Relaxed structures from a DFT study of interstitial Li at the Si core of the basal 30° Shockley partial in SiC (P63mc)

They can include metastable forms and reference structures, such as a clean host or a free molecule. Learned potentials proposed many of the starting structures, and made any amorphous part.

The defect in the dipole's cell (C448LiSi448, charge +1), relaxed in r2SCAN:
897
Lattice="19.1785 -20.1684 -0.681 18.2296 20.1684 0.7312 0 0 12.3107" pbc="T T T"
Si 11.867 0.265 0.047
Si 20.807 -2.206 0.137
C 15.392 -0.331 0.088
Si 27.61 0.517 0.079
C 17.275 -17.957 0.192
Si 20.838 -17.333 0.195
C 20.889 -15.442 0.249
C 20.893 -5.357 0.244
Si 19.1 -4.732 0.231
C 19.045 -2.836 0.161
C 24.426 -2.802 0.188
Si 15.488 -2.22 0.194
Si 26.204 -2.149 0.203
C 15.556 -15.434 0.285
Si 19.116 -14.809 0.26
C 19.142 -12.913 0.291
C 24.502 -12.927 0.314
Si 15.588 -12.286 0.325
Si 20.927 -12.291 0.292
C 15.593 -10.403 0.325
C 20.932 -10.399 0.303
Si 17.37 -9.772 0.302
Si 22.714 -9.765 0.324
C 17.361 -7.879 0.285
C 22.705 -7.862 0.318
Si 15.582 -7.26 0.299
Si 20.916 -7.248 0.285
C 15.561 -5.376 0.272
Si 13.78 -4.755 0.312
Si 24.47 -4.703 0.281
C 13.74 -2.863 0.276
Si 10.248 -2.318 0.337
C 13.808 -12.901 0.364
C 10.257 -10.388 0.427
C 26.288 -10.404 0.384
Si 12.038 -9.771 0.376
C 12.033 -7.891 0.356
Si 10.253 -7.283 0.418
Si 26.284 -7.216 0.393
C 10.249 -5.413 0.421
C 26.279 -5.3 0.36
Si 28.071 -9.771 0.451
C 28.066 -7.856 0.477
Si 8.478 -4.784 0.496
Si 29.897 -4.702 0.544
C 8.486 -2.906 0.535
C 31.674 -5.351 0.597
C 29.941 -2.801 0.604
Si 4.998 -2.222 0.65
Si 8.666 0.247 0.592
C 3.22 -2.845 0.665
Si 31.759 -2.195 0.69
C 5.074 -0.328 0.748
C 31.888 -0.298 0.837
Si 3.327 0.312 0.777
Si 35.427 0.321 0.837
Si 30.162 0.346 0.916
C 3.426 2.202 0.873
Si 7.051 2.787 0.938
C 8.847 2.114 0.989
C 30.208 2.244 1.025
Si 33.749 2.847 0.962
C 7.09 4.684 0.996
Si 5.304 5.337 0.964
Si 7.112 7.859 1.04
Si 28.492 2.974 1.148
Si 10.698 5.295 1.122
Si 32.025 5.379 1.07
C 10.69 7.211 1.124
C 28.492 4.826 1.161
Si 26.712 5.426 1.243
C 26.71 7.299 1.231
Si 12.472 7.852 1.206
Si 28.489 7.911 1.173
C 12.465 9.753 1.216
Si 24.926 10.402 1.228
C 24.929 12.281 1.223
Si 12.473 12.921 1.248
C 24.995 2.253 1.324
C 12.497 4.683 1.259
C 23.182 4.753 1.322
Si 16.075 5.349 1.328
Si 21.401 5.375 1.343
C 16.053 7.245 1.284
C 21.384 7.265 1.31
Si 17.827 7.876 1.304
Si 23.152 7.9 1.285
C 17.818 9.765 1.292
C 23.15 9.777 1.265
Si 14.249 10.388 1.262
Si 19.596 10.399 1.292
C 14.254 12.29 1.282
C 19.604 12.292 1.299
Si 17.828 12.914 1.308
Si 23.158 12.91 1.27
C 17.854 14.804 1.339
C 23.174 14.792 1.3
Si 16.083 15.437 1.338
Si 21.41 15.431 1.337
Si 25.064 0.353 1.449
C 14.339 2.189 1.423
C 19.705 2.215 1.428
Si 12.522 2.785 1.354
Si 17.914 2.837 1.427
Si 23.216 2.867 1.376
C 17.865 4.726 1.359
C 16.134 17.333 1.4
Si 17.925 17.963 1.416
C 23.337 -0.299 1.531
Si 19.795 0.319 1.539
C 18.006 19.858 1.494
C 18.053 -0.323 1.577
Si 14.449 0.298 1.601
C 19.934 -17.96 1.72
Si 18.172 -17.328 1.739
C 16.39 -2.847 1.733
C 21.725 -2.824 1.697
Si 18.144 -2.212 1.688
Si 23.494 -2.187 1.694
C 12.661 -0.352 1.695
C 18.218 -15.439 1.793
Si 16.451 -14.803 1.824
Si 21.794 -14.816 1.797
C 21.819 -12.917 1.828
Si 18.254 -12.289 1.834
C 18.26 -10.402 1.84
Si 20.039 -9.769 1.839
C 14.694 -7.88 1.847
C 20.029 -7.873 1.826
Si 18.246 -7.254 1.817
C 18.223 -5.366 1.782
C 23.579 -5.336 1.821
Si 16.438 -4.74 1.793
Si 21.778 -4.722 1.777
C 27.205 -2.72 1.819
Si 12.826 -2.234 1.808
C 16.472 -12.912 1.854
Si 12.927 -12.271 1.913
Si 23.607 -12.295 1.851
C 12.928 -10.396 1.906
C 23.61 -10.397 1.869
Si 14.704 -9.77 1.867
Si 25.394 -9.762 1.914
C 25.387 -7.849 1.921
Si 12.913 -7.264 1.883
Si 23.596 -7.234 1.862
C 12.893 -5.379 1.867
Si 11.113 -4.757 1.944
Si 27.191 -4.659 1.905
Si 9.364 -9.771 1.975
C 9.362 -7.897 1.962
Si 7.589 -7.274 2.022
Si 28.966 -7.227 2.034
C 7.597 -5.4 2.045
C 11.066 -2.832 1.951
C 28.976 -5.318 2.051
Si 5.838 -4.749 2.105
Si 7.664 -2.259 2.117
Si 29.055 -2.164 2.145
Si 32.584 -4.725 2.16
C 5.876 -2.856 2.163
C 32.635 -2.826 2.227
Si 2.349 -2.209 2.215
C 7.826 -0.368 2.195
Si 34.436 -2.203 2.266
C 2.421 -0.314 2.293
Si 0.671 0.318 2.315
Si 6.026 0.287 2.277
C 34.527 -0.307 2.365
Si 32.773 0.33 2.402
Si 27.637 0.546 2.398
C 6.126 2.174 2.445
Si 4.345 2.819 2.429
C 29.281 -0.292 2.457
C 32.851 2.22 2.495
C 4.395 4.712 2.487
Si 9.78 2.726 2.619
Si 31.103 2.866 2.568
C 9.791 4.645 2.625
C 31.128 4.752 2.614
Si 8.001 5.308 2.559
C 8.008 7.221 2.585
C 27.621 2.371 2.708
Si 29.376 5.423 2.694
C 29.378 7.298 2.702
Si 9.793 7.848 2.653
C 9.787 9.754 2.68
Si 11.57 10.39 2.746
Si 25.851 2.923 2.83
C 25.828 4.793 2.798
Si 13.394 5.328 2.799
Si 24.053 5.401 2.845
C 13.375 7.23 2.76
C 24.044 7.283 2.821
Si 15.154 7.865 2.811
Si 20.492 7.886 2.846
Si 25.817 7.908 2.777
C 15.144 9.758 2.807
C 20.486 9.77 2.829
C 25.816 9.779 2.758
Si 16.926 10.394 2.829
Si 22.261 10.404 2.809
C 11.57 12.3 2.772
C 16.933 12.291 2.842
C 22.268 12.291 2.811
Si 15.154 12.914 2.83
Si 20.496 12.915 2.839
C 11.606 2.135 2.897
C 22.353 2.229 2.932
C 15.191 4.713 2.868
C 20.526 4.736 2.894
Si 18.743 5.362 2.89
C 18.721 7.255 2.85
C 15.18 14.807 2.862
C 20.517 14.801 2.87
Si 18.75 15.435 2.888
C 18.796 17.329 2.945
C 26.049 -0.249 3.001
C 17.036 2.205 2.976
Si 15.236 2.824 2.95
Si 20.571 2.849 2.954
C 15.4 -0.335 3.133
C 20.694 -0.313 3.095
Si 17.144 0.31 3.09
Si 22.436 0.335 3.051
C 19.046 -2.835 3.24
Si 20.808 -2.202 3.215
C 17.274 -17.957 3.268
Si 20.839 -17.334 3.271
C 20.89 -15.443 3.326
Si 19.117 -14.809 3.337
C 15.561 -5.376 3.347
C 20.894 -5.355 3.323
Si 19.101 -4.731 3.309
C 13.741 -2.867 3.333
C 24.446 -2.789 3.264
Si 15.488 -2.223 3.259
Si 26.233 -2.125 3.285
Si 11.79 0.254 3.296
C 15.556 -15.433 3.362
C 13.808 -12.902 3.441
C 19.142 -12.914 3.368
C 24.5 -12.924 3.392
Si 15.588 -12.286 3.401
Si 20.927 -12.291 3.369
C 15.593 -10.403 3.4
C 20.932 -10.399 3.38
Si 17.37 -9.772 3.379
Si 22.714 -9.765 3.402
C 12.033 -7.891 3.434
C 17.361 -7.88 3.361
C 22.704 -7.863 3.396
Si 15.582 -7.261 3.376
Si 20.916 -7.247 3.363
C 26.282 -5.3 3.435
Si 13.781 -4.758 3.385
Si 24.477 -4.694 3.357
C 10.257 -10.388 3.505
C 26.288 -10.404 3.462
Si 12.038 -9.771 3.452
Si 28.071 -9.771 3.528
Si 10.253 -7.284 3.486
Si 26.285 -7.215 3.469
C 10.247 -5.415 3.492
C 28.067 -7.856 3.554
Si 8.476 -4.79 3.584
Si 29.896 -4.704 3.626
C 8.473 -2.917 3.646
Si 10.227 -2.316 3.598
C 31.674 -5.352 3.675
C 3.22 -2.845 3.737
C 29.938 -2.805 3.692
Si 5 -2.221 3.719
Si 31.754 -2.19 3.774
C 5.083 -0.327 3.792
Si 3.33 0.311 3.834
Si 8.593 0.262 3.841
C 31.87 -0.294 3.932
Si 35.43 0.321 3.915
C 3.429 2.201 3.948
Si 30.12 0.353 4.002
Si 7.036 2.802 4.023
Si 33.747 2.848 4.038
Si 5.3 5.342 4.043
C 8.812 2.138 4.085
C 30.21 2.242 4.108
C 7.082 4.694 4.075
Si 32.024 5.379 4.146
Si 7.111 7.858 4.118
C 10.217 -0.507 4.16
Si 28.484 2.937 4.228
C 28.489 4.807 4.244
Si 10.699 5.296 4.197
C 10.691 7.211 4.2
Si 28.488 7.911 4.25
C 12.503 4.688 4.33
Si 26.714 5.422 4.317
C 26.71 7.298 4.309
Si 12.473 7.851 4.283
C 12.465 9.753 4.294
C 23.15 9.777 4.343
Si 14.249 10.388 4.339
Si 24.926 10.403 4.304
C 24.929 12.283 4.299
Si 12.473 12.92 4.326
Si 23.159 12.91 4.345
C 24.995 2.262 4.388
Si 12.536 2.795 4.426
Si 23.218 2.869 4.447
C 17.863 4.724 4.437
C 23.181 4.755 4.399
Si 16.074 5.348 4.406
Si 21.401 5.376 4.42
C 16.052 7.244 4.362
C 21.384 7.266 4.387
Si 17.827 7.876 4.382
Si 23.152 7.9 4.361
C 17.818 9.765 4.37
Si 19.596 10.399 4.37
C 14.254 12.29 4.36
C 19.604 12.292 4.377
Si 17.828 12.914 4.386
C 17.854 14.804 4.417
C 23.174 14.792 4.373
Si 16.084 15.436 4.416
Si 21.41 15.431 4.412
Si 25.098 0.369 4.502
C 14.356 2.191 4.495
C 19.701 2.214 4.507
Si 17.911 2.835 4.506
C 16.135 17.332 4.477
Si 17.926 17.963 4.494
C 23.356 -0.29 4.59
Si 19.79 0.319 4.616
C 18.007 19.858 4.574
C 18.037 -0.321 4.657
Si 14.533 0.297 4.663
C 19.936 -17.961 4.797
Si 18.173 -17.33 4.816
C 16.38 -2.843 4.812
C 21.731 -2.821 4.771
Si 18.139 -2.21 4.765
Si 23.5 -2.178 4.763
C 12.845 -0.367 4.751
C 18.218 -15.44 4.871
Si 16.451 -14.803 4.901
Si 21.791 -14.812 4.876
C 16.472 -12.911 4.932
C 21.818 -12.914 4.906
Si 18.254 -12.289 4.912
Si 23.607 -12.295 4.929
C 18.259 -10.402 4.917
C 23.61 -10.397 4.948
Si 14.708 -9.775 4.944
Si 20.038 -9.769 4.916
C 14.705 -7.893 4.925
C 20.028 -7.872 4.903
Si 18.245 -7.253 4.895
Si 23.597 -7.233 4.938
C 12.927 -5.418 4.945
C 18.22 -5.365 4.859
C 23.581 -5.335 4.895
Si 16.434 -4.738 4.872
Si 21.781 -4.719 4.853
C 27.198 -2.731 4.899
Si 12.871 -2.261 4.882
Si 12.927 -12.27 4.99
C 12.929 -10.395 4.984
Si 25.394 -9.762 4.992
C 9.365 -7.889 5.04
C 25.388 -7.848 4.998
Si 12.93 -7.284 4.961
Si 11.153 -4.837 5.018
Si 27.189 -4.663 4.983
C 11.166 -3.008 5.02
Si 9.366 -9.767 5.052
Si 7.588 -7.276 5.101
Si 28.966 -7.229 5.112
C 7.589 -5.405 5.125
C 28.974 -5.323 5.129
Si 5.828 -4.755 5.183
Si 32.586 -4.726 5.236
C 5.843 -2.87 5.243
Si 7.601 -2.251 5.199
Si 29.026 -2.155 5.219
C 32.64 -2.829 5.302
Si 2.356 -2.209 5.293
Si 34.439 -2.203 5.342
C 7.614 -0.358 5.295
C 2.44 -0.314 5.37
C 34.533 -0.307 5.439
Si 0.678 0.317 5.393
Si 5.929 0.303 5.368
C 29.169 -0.264 5.505
Si 32.785 0.331 5.469
C 6.101 2.188 5.525
Si 4.335 2.831 5.51
C 32.854 2.221 5.572
Si 31.106 2.868 5.637
C 4.389 4.72 5.566
Si 8.003 5.309 5.636
Si 9.799 2.739 5.687
C 9.797 4.652 5.702
C 31.13 4.754 5.69
C 8.008 7.221 5.663
Si 9.793 7.847 5.731
C 27.592 2.376 5.775
Si 29.377 5.426 5.761
C 13.374 7.228 5.839
C 29.379 7.299 5.778
C 9.787 9.754 5.757
C 25.816 9.782 5.835
Si 11.57 10.39 5.823
C 11.57 12.299 5.85
C 10.243 -0.516 5.899
Si 25.836 2.936 5.888
C 15.189 4.712 5.948
C 25.823 4.801 5.875
Si 13.392 5.325 5.88
Si 24.049 5.405 5.921
C 18.721 7.255 5.928
C 24.042 7.286 5.898
Si 15.153 7.864 5.889
Si 20.492 7.886 5.923
Si 25.817 7.91 5.852
C 15.144 9.758 5.884
C 20.487 9.771 5.907
Si 16.925 10.393 5.906
Si 22.262 10.405 5.887
C 16.933 12.29 5.92
C 22.269 12.292 5.888
Si 15.154 12.913 5.908
Si 20.496 12.916 5.916
C 15.18 14.806 5.939
C 20.519 14.802 5.947
C 25.944 -0.283 6.047
C 11.637 2.154 5.956
C 22.356 2.23 6.006
Si 15.233 2.823 6.031
Si 20.572 2.848 6.029
C 20.527 4.736 5.97
Si 18.743 5.362 5.967
Si 18.752 15.436 5.965
C 18.799 17.331 6.023
Si 22.448 0.336 6.114
Si 27.592 0.552 6.093
C 17.034 2.206 6.058
C 15.392 -0.331 6.243
C 20.703 -0.312 6.168
Si 11.867 0.265 6.202
Si 17.139 0.311 6.187
C 17.274 -17.957 6.346
C 19.049 -2.835 6.315
C 24.43 -2.8 6.342
Si 15.488 -2.219 6.349
Si 20.812 -2.202 6.29
Si 20.838 -17.333 6.35
C 15.556 -15.433 6.44
C 20.889 -15.442 6.404
Si 19.116 -14.809 6.415
C 19.142 -12.913 6.446
Si 20.927 -12.29 6.447
C 17.361 -7.879 6.44
Si 20.917 -7.246 6.44
C 15.561 -5.376 6.427
C 20.895 -5.354 6.399
Si 19.102 -4.731 6.385
Si 24.472 -4.7 6.434
C 13.74 -2.863 6.431
Si 26.206 -2.142 6.352
C 13.808 -12.901 6.519
C 24.502 -12.927 6.469
Si 15.588 -12.286 6.48
C 15.593 -10.403 6.48
C 20.932 -10.399 6.458
C 26.288 -10.404 6.54
Si 12.038 -9.771 6.531
Si 17.37 -9.772 6.457
Si 22.714 -9.764 6.479
C 12.033 -7.891 6.512
C 22.705 -7.861 6.473
Si 15.582 -7.26 6.454
Si 26.285 -7.215 6.548
C 26.28 -5.299 6.515
Si 13.78 -4.755 6.467
Si 10.248 -2.318 6.492
C 10.258 -10.387 6.582
Si 28.071 -9.77 6.606
C 28.067 -7.856 6.632
Si 10.253 -7.283 6.573
C 10.248 -5.413 6.577
Si 8.478 -4.784 6.651
Si 29.898 -4.704 6.697
C 8.485 -2.906 6.691
Si 8.666 0.247 6.747
C 31.674 -5.351 6.752
C 3.22 -2.845 6.821
C 29.942 -2.803 6.755
Si 4.998 -2.222 6.805
Si 31.759 -2.195 6.843
C 5.074 -0.328 6.904
Si 3.326 0.312 6.932
C 31.888 -0.298 6.988
Si 35.427 0.321 6.992
C 3.426 2.202 7.029
Si 30.159 0.343 7.054
C 8.847 2.114 7.145
Si 7.051 2.786 7.093
Si 33.748 2.847 7.114
Si 5.304 5.337 7.12
C 30.207 2.242 7.179
C 7.09 4.684 7.151
Si 32.024 5.379 7.222
Si 7.112 7.859 7.196
Si 28.491 2.975 7.289
C 28.491 4.826 7.32
Si 10.698 5.295 7.278
C 10.69 7.211 7.279
Si 28.49 7.912 7.326
C 12.497 4.683 7.414
Si 26.713 5.431 7.388
C 16.053 7.245 7.439
C 26.71 7.302 7.386
Si 12.472 7.852 7.361
Si 23.152 7.901 7.438
C 12.465 9.753 7.371
C 17.818 9.765 7.448
C 23.15 9.778 7.421
Si 14.249 10.388 7.417
Si 19.596 10.399 7.448
Si 24.926 10.402 7.382
C 14.254 12.29 7.437
C 24.929 12.282 7.378
Si 12.474 12.92 7.403
Si 23.158 12.91 7.425
C 24.993 2.257 7.457
Si 12.522 2.785 7.51
Si 23.212 2.869 7.522
C 17.865 4.726 7.514
C 23.181 4.754 7.477
Si 16.075 5.35 7.483
Si 21.4 5.375 7.497
C 21.384 7.265 7.465
Si 17.827 7.876 7.46
C 19.604 12.292 7.455
Si 17.828 12.914 7.463
C 17.854 14.804 7.494
C 23.174 14.792 7.456
Si 16.083 15.437 7.494
Si 21.41 15.431 7.492
Si 25.065 0.359 7.59
C 14.339 2.189 7.578
C 19.705 2.215 7.584
Si 17.914 2.837 7.583
C 16.134 17.333 7.555
Si 17.925 17.963 7.572
C 18.053 -0.323 7.73
C 23.341 -0.297 7.686
Si 19.796 0.32 7.688
C 18.005 19.858 7.651
Si 18.144 -2.212 7.841
Si 23.497 -2.186 7.845
C 12.661 -0.352 7.85
Si 14.448 0.298 7.756
C 19.933 -17.96 7.875
Si 18.172 -17.328 7.894
C 18.218 -15.439 7.948
C 18.223 -5.366 7.936
Si 16.438 -4.74 7.948
Si 21.779 -4.721 7.932
C 16.39 -2.847 7.888
C 21.728 -2.823 7.852
Si 16.451 -14.803 7.978
Si 21.794 -14.816 7.952
C 16.472 -12.912 8.009
C 21.819 -12.917 7.984
Si 18.254 -12.289 7.99
Si 23.607 -12.295 8.006
C 18.26 -10.402 7.995
C 23.61 -10.397 8.024
Si 14.704 -9.769 8.022
Si 20.039 -9.769 7.993
C 14.694 -7.88 8.002
C 20.029 -7.873 7.98
Si 12.913 -7.264 8.039
Si 18.246 -7.254 7.972
Si 23.596 -7.233 8.017
C 12.893 -5.379 8.023
C 23.581 -5.334 7.976
C 27.206 -2.717 7.973
Si 12.826 -2.234 7.963
Si 12.928 -12.269 8.068
C 12.929 -10.395 8.061
Si 9.365 -9.771 8.13
Si 25.394 -9.762 8.069
C 9.362 -7.897 8.117
C 25.387 -7.848 8.076
Si 11.113 -4.757 8.099
Si 27.191 -4.658 8.059
C 11.066 -2.832 8.106
Si 7.589 -7.274 8.177
Si 28.966 -7.227 8.189
C 7.597 -5.4 8.2
C 28.976 -5.317 8.206
Si 5.838 -4.749 8.26
Si 32.583 -4.724 8.315
C 5.876 -2.856 8.319
Si 7.664 -2.259 8.272
Si 29.058 -2.17 8.295
C 32.633 -2.825 8.383
Si 2.349 -2.209 8.371
Si 34.435 -2.202 8.421
C 7.826 -0.368 8.35
C 2.421 -0.314 8.448
Si 6.026 0.287 8.432
Si 27.665 0.517 8.411
C 34.523 -0.306 8.521
Si 0.67 0.318 8.471
C 29.29 -0.299 8.599
Si 32.769 0.329 8.556
C 6.126 2.174 8.6
C 32.853 2.22 8.649
Si 4.345 2.819 8.585
C 4.395 4.712 8.643
Si 31.109 2.867 8.714
Si 8.001 5.308 8.715
C 8.008 7.221 8.74
Si 9.78 2.726 8.775
C 9.791 4.645 8.781
C 31.129 4.753 8.768
Si 29.38 5.432 8.842
Si 9.793 7.848 8.808
C 9.787 9.755 8.835
C 27.625 2.359 8.865
Si 25.83 2.954 8.939
C 13.376 7.23 8.916
C 29.379 7.302 8.857
Si 25.817 7.909 8.931
C 25.816 9.779 8.914
Si 11.57 10.391 8.901
C 11.57 12.3 8.927
C 15.191 4.713 9.023
C 20.528 4.735 9.049
C 25.828 4.804 8.95
Si 13.394 5.328 8.955
Si 18.743 5.361 9.046
Si 24.047 5.406 8.998
C 18.721 7.255 9.006
C 24.043 7.285 8.976
Si 15.154 7.865 8.966
Si 20.492 7.885 9.001
C 15.144 9.758 8.962
C 20.486 9.77 8.985
Si 16.926 10.394 8.984
Si 22.261 10.404 8.965
C 16.932 12.291 8.998
C 22.268 12.291 8.966
Si 15.154 12.914 8.986
Si 20.495 12.915 8.994
C 15.179 14.807 9.017
C 20.517 14.801 9.025
Si 18.75 15.435 9.043
C 11.606 2.135 9.052
C 17.036 2.205 9.131
C 22.357 2.227 9.086
Si 15.236 2.824 9.106
Si 20.571 2.849 9.109
C 18.796 17.329 9.101
C 20.686 -0.315 9.247
C 26.063 -0.23 9.163
Si 17.144 0.31 9.244
Si 22.421 0.332 9.193
C 15.4 -0.335 9.287
C 17.274 -17.957 9.424
Si 20.839 -17.333 9.426
C 19.044 -2.836 9.395
C 24.448 -2.784 9.42
Si 15.488 -2.223 9.414
Si 20.805 -2.205 9.368
Si 26.241 -2.124 9.443
C 15.556 -15.433 9.517
C 20.889 -15.443 9.481
Si 19.117 -14.809 9.492
C 19.142 -12.914 9.523
C 24.5 -12.924 9.547
Si 20.927 -12.291 9.524
C 20.932 -10.399 9.535
Si 17.37 -9.772 9.534
C 17.361 -7.88 9.516
Si 15.582 -7.26 9.532
Si 20.916 -7.249 9.517
C 15.562 -5.376 9.502
C 20.892 -5.357 9.476
Si 13.781 -4.758 9.54
Si 19.1 -4.732 9.464
Si 24.479 -4.694 9.511
C 13.741 -2.867 9.488
Si 11.79 0.254 9.451
C 13.808 -12.901 9.596
Si 15.589 -12.286 9.556
C 15.593 -10.403 9.555
C 26.288 -10.404 9.617
Si 12.038 -9.771 9.607
Si 22.714 -9.766 9.557
C 12.033 -7.891 9.589
C 22.704 -7.863 9.551
Si 10.253 -7.285 9.641
Si 26.285 -7.215 9.624
C 10.247 -5.415 9.647
C 26.282 -5.299 9.591
C 10.257 -10.387 9.66
Si 28.071 -9.77 9.684
C 28.067 -7.856 9.709
Si 8.476 -4.79 9.74
C 31.673 -5.351 9.83
Si 29.895 -4.704 9.781
C 8.473 -2.917 9.801
C 29.936 -2.803 9.849
Si 10.228 -2.316 9.753
C 3.221 -2.845 9.892
Si 5 -2.222 9.874
Si 31.752 -2.189 9.929
C 5.083 -0.327 9.947
Si 3.331 0.311 9.989
Si 8.593 0.262 9.996
C 31.86 -0.292 10.089
Si 35.428 0.321 10.07
C 3.429 2.201 10.103
Si 30.107 0.353 10.16
C 8.812 2.138 10.241
Si 7.036 2.802 10.178
Si 33.748 2.848 10.193
C 7.082 4.694 10.231
Si 5.3 5.342 10.198
C 10.217 -0.507 10.315
C 30.225 2.245 10.262
Si 32.025 5.38 10.301
Si 7.111 7.859 10.273
Li 26.877 1.378 10.382
Si 28.538 2.98 10.382
C 28.492 4.824 10.399
Si 10.699 5.296 10.352
C 10.691 7.211 10.355
Si 12.473 7.851 10.438
Si 28.489 7.913 10.406
C 12.465 9.753 10.449
C 25.008 2.238 10.547
C 12.503 4.687 10.485
Si 26.712 5.425 10.475
C 16.052 7.244 10.517
C 21.385 7.263 10.542
C 26.71 7.297 10.464
Si 17.827 7.876 10.538
Si 23.152 7.901 10.517
C 17.818 9.765 10.525
C 23.15 9.778 10.498
Si 14.249 10.389 10.495
Si 19.596 10.399 10.525
Si 24.926 10.403 10.46
C 14.253 12.29 10.515
C 19.604 12.292 10.533
C 24.929 12.283 10.455
Si 12.473 12.921 10.481
Si 17.828 12.914 10.541
Si 23.159 12.91 10.5
C 23.174 14.792 10.529
Si 12.536 2.795 10.581
Si 23.221 2.864 10.602
C 17.864 4.724 10.592
C 23.186 4.749 10.554
Si 16.074 5.348 10.561
Si 21.402 5.373 10.575
C 17.854 14.804 10.572
Si 16.083 15.437 10.572
Si 21.411 15.431 10.567
C 16.135 17.333 10.632
Si 17.925 17.963 10.65
C 23.303 -0.318 10.747
Si 25.005 0.302 10.674
C 14.356 2.19 10.65
C 19.702 2.214 10.663
Si 17.911 2.835 10.661
C 18.006 19.858 10.729
C 18.035 -0.322 10.812
Si 14.534 0.297 10.818
Si 19.786 0.318 10.771
C 21.72 -2.831 10.927
Si 18.137 -2.211 10.921
Si 23.485 -2.204 10.921
C 12.845 -0.367 10.906
C 19.936 -17.961 10.952
Si 18.173 -17.329 10.972
C 18.218 -15.44 11.026
Si 21.791 -14.812 11.031
C 18.22 -5.365 11.014
C 23.58 -5.335 11.049
Si 16.433 -4.738 11.027
Si 21.776 -4.727 11.008
C 16.379 -2.844 10.967
Si 12.871 -2.261 11.037
Si 16.451 -14.804 11.057
C 16.472 -12.911 11.087
C 21.818 -12.914 11.062
Si 12.929 -12.269 11.146
Si 18.254 -12.289 11.067
Si 23.607 -12.295 11.084
C 12.929 -10.394 11.139
C 18.259 -10.402 11.073
C 23.61 -10.397 11.103
Si 14.709 -9.775 11.1
Si 20.038 -9.769 11.072
Si 25.394 -9.762 11.147
C 14.705 -7.893 11.08
C 20.028 -7.873 11.058
Si 12.93 -7.285 11.116
Si 18.244 -7.254 11.05
Si 23.597 -7.234 11.093
C 12.927 -5.418 11.1
Si 27.189 -4.663 11.139
C 27.197 -2.731 11.057
Si 9.366 -9.767 11.208
C 9.365 -7.889 11.196
C 25.388 -7.848 11.153
Si 11.153 -4.837 11.173
C 11.166 -3.008 11.176
Si 7.588 -7.276 11.256
Si 28.966 -7.229 11.267
C 7.59 -5.405 11.28
C 28.973 -5.322 11.285
Si 5.828 -4.755 11.339
Si 32.585 -4.726 11.392
C 5.843 -2.87 11.398
Si 7.602 -2.251 11.354
Si 2.356 -2.209 11.448
Si 29.025 -2.155 11.38
C 32.639 -2.828 11.458
Si 34.438 -2.203 11.498
C 7.614 -0.358 11.451
C 2.44 -0.314 11.525
Si 0.678 0.317 11.548
Si 5.929 0.303 11.523
C 34.531 -0.307 11.595
Si 32.782 0.331 11.626
C 29.161 -0.262 11.677
C 6.101 2.188 11.68
C 32.857 2.221 11.729
Si 4.335 2.831 11.665
C 4.389 4.72 11.721
Si 9.799 2.739 11.842
Si 31.114 2.869 11.8
C 31.131 4.755 11.846
Si 8.003 5.309 11.791
C 8.008 7.221 11.818
C 27.6 2.358 11.937
C 9.797 4.652 11.858
Si 29.382 5.433 11.925
C 29.38 7.302 11.934
Si 9.793 7.847 11.886
C 9.787 9.754 11.912
C 25.824 4.798 12.032
Si 13.392 5.325 12.036
C 13.374 7.228 11.994
Si 15.153 7.864 12.044
Si 25.817 7.91 12.01
C 15.144 9.758 12.04
C 25.816 9.781 11.991
Si 11.57 10.39 11.979
Si 22.262 10.405 12.042
C 11.57 12.3 12.005
C 22.269 12.292 12.044
C 10.243 -0.516 12.055
C 11.637 2.154 12.111
Si 25.827 2.941 12.082
C 15.189 4.712 12.104
C 20.529 4.734 12.126
Si 18.744 5.361 12.123
Si 24.048 5.404 12.079
C 18.722 7.254 12.083
C 24.043 7.285 12.053
Si 20.493 7.885 12.079
C 20.487 9.77 12.062
Si 16.925 10.393 12.062
C 16.932 12.29 12.075
Si 15.154 12.913 12.064
Si 20.496 12.916 12.072
C 15.18 14.806 12.095
C 20.519 14.802 12.103
Si 18.752 15.436 12.12
C 25.94 -0.28 12.205
C 17.034 2.205 12.213
C 22.362 2.225 12.163
Si 15.233 2.822 12.186
Si 20.574 2.847 12.185
C 18.799 17.33 12.178
C 20.693 -0.316 12.326
Si 17.139 0.311 12.343
Si 22.432 0.331 12.285
